DFT results

Task: estimate the QSGW result for tetragonal lithium silver iodide (LiAgI2) in I-42d.
Answer: computed Eg 5.28 eV

Q: What does r2SCAN give for monoclinic aluminum chloride (AlCl3) in C2/m?
A: The high-frequency relative permittivity is 2.99.

Q: What does r2SCAN give for tetragonal intermetallic BaLaIn2 in I4/mmm?
A: The formation energy is -0.55 eV atom⁻¹.

Task: estimate the r2SCAN+rVV10 result for trigonal potassium vanadium oxide (K3V5O14) in P31m.
Answer: formation energy -2.57 eV atom⁻¹

Task: estimate the Boltzmann equation in PET-OMAD (on a structure that the potential relaxed and DFT didn't) result for tetragonal Be1 F1 P1 Sr1 in P4/nmm (temperature: 300).
Answer: isotropic average of the lattice thermal conductivity κl at 300 K from MLP-based BTE calculations 8.90 W m⁻¹ K⁻¹, BTE-calculated κ_latt in the direction of easiest heat flow at 300 K (ML interatomic potential) 11.10 W m⁻¹ K⁻¹, LTC in the most thermally resistive direction at 300 K from the phonon Boltzmann equation with MLIP force constants 4.60 W m⁻¹ K⁻¹, lattice thermal conductivity anisotropy ratio κ_max/κ_min at 300 K (BTE, machine-learned potential) 2.43, average isotopically pure lattice thermal conductivity at 300 K (BTE, machine-learning potential) 9.00 W m⁻¹ K⁻¹ and average phonon broadening relative to mode frequency at 300 K from the BTE with a machine-learning force field 1.4 %

Q: What does r2SCAN+rVV10 give for monoclinic potassium niobium chloride (K3Nb2Cl15) in C2?
A: The energy above the lowest-energy combination of other phases is 30 meV per atom.

Q: What does r2SCAN+rVV10 give for tetragonal sodium calcium antimonide (NaCaSb) in P4/nmm?
A: The ρ is 2.98 g/cm^3 and the cohesive energy is 2.87 eV atom⁻¹.

Task: estimate the PET-OMAD, harmonic, on a structure that the potential relaxed and DFT didn't result for orthorhombic calcium zinc silicide (Ca2ZnSi3) in Imm2.
Answer: wavenumber of the lowest-lying q = 0 optical phonon computed with an ML potential (negative for an unstable mode) 80 1/cm, MLIP highest zone-center phonon frequency without the non-analytical correction 452 1/cm, lowest vibrational wavenumber among modes that double the unit cell (machine-learned force field, negative when imaginary) 50 1/cm, wavenumber of the largest imaginary mode from a machine-learned force field (written as negative, 0 if absent) 0 1/cm, highest phonon wavenumber calculated with a machine-learning force field 456 1/cm and average phonon frequency from a machine-learning interatomic potential 215 1/cm

Q: What does an independent-particle absorption spectrum (r2SCAN, shifted to HSE06's gap) give for trigonal F9 Hg6 Ta1 Te4 in P3m1?
A: The Δn at 589 nm is 0.048, the n(589 nm) is 2.48 and the computed optical absorption edge minus bandgap is 0.11 eV.

Q: What does r2SCAN with independent particles and HSE06's gap, where absorption reaches 1 per μm give for cubic tin fluoride (SnF3) in Fm-3m (remark: by direct transitions alone, 0.56 eV above the indirect gap)?
A: The photon energy at α = 1 × 10⁴ cm⁻¹ is 4.70 eV.

Q: What does r2SCAN give for rhombohedral nickel silicide (NiSi4) in R-3m?
A: The atomic volume is 16.6 Å3/atom.

Task: estimate the r2SCAN+rVV10 result for 1T-ZrSe2 in P-3m1.
Answer: formation energy -1.57 eV atom⁻¹

Q: What does HSE06 give for SrAl2Sb2O7 in R32?
A: The computed Eg (direct) is 4.71 eV.

Q: What does r2SCAN give for Hf2NbN3 in R3m?
A: The computed Eg is 0.00 eV.

Task: estimate the r2SCAN+rVV10 result for trigonal magnesium beryllium phosphide (MgBe2P2) in P-3m1.
Answer: static dielectric constant 16.2

Q: What does r2SCAN+rVV10 give for cubic Cs2 F6 Na1 Sb1 in Fm-3m?
A: The formation energy is -2.85 eV atom⁻¹.

Q: What does G0W0 with the Bethe-Salpeter equation (from r2SCAN) give for monoclinic Be1 C4 N4 Se4 Zn1 in P2_1?
A: The computed optical bandgap at the G0W0/BSE level is 4.36 eV, the lowest direct exciton energy (G0W0+BSE) is 4.43 eV and the computed excitonic binding energy entering the optical bandgap is 1.68 eV.

Q: What does r2SCAN give for cubic palladium gallium antimonide (PdGaSb) in F-43m?
A: The ρ is 8.07 g/cm^3, the energy above the lowest-energy combination of other phases is 117 meV per atom, the cohesive energy is 3.50 eV atom⁻¹ and the D(EF) is 0.32 per eV per atom.

Q: What does HSE06 give for CaCl2-type PtO2?
A: The computed Eg (direct) is 2.18 eV.

Q: What does PBEsol give for hexagonal magnesium osmium silicide (Mg2OsSi) in P6_3/mmc?
A: The ρph(300 K) along the most conductive axis is 23.51 micro-ohm cm, the maximum-to-minimum directional resistivity ratio is 2.09, the electron-phonon resistivity at 77 K in the Ziman approximation is 4.71 micro-ohm cm, the temperature coefficient of the phonon-limited resistivity at 300 K is 0.37 % per K, the electron momentum relaxation time at 300 K (Drude model) is 6.4 fs and the DFT-PBEsol intraband plasma frequency is 5.17 eV.

Q: What does r2SCAN+U give for rutile MnF2?
A: The magnetic moment is 0.00 μB per atom.

Q: What does a learned potential, Reuss's bound at 300 K, on a structure that the potential relaxed and DFT didn't give for tetragonal holmium aluminum silicide (Ho2AlSi2) in P4/mbm?
A: The bulk modulus in the Reuss approximation at 300 K computed with a machine-learned force field is 92.7 GPa.

Task: estimate the r2SCAN+rVV10 result for trigonal calcium magnesium cadmium bromide (CaMgCdBr6) in P312.
Answer: ρ 4.14 g/cm^3, energy above the lowest-energy combination of other phases 13 meV per atom and cohesive energy 3.26 eV atom⁻¹

Q: What does r2SCAN+rVV10, averaged at 300 K give for monoclinic cadmium indium telluride (Cd7In2Te10) in C2?
A: The direction-averaged hole mass is 0.63 m_e.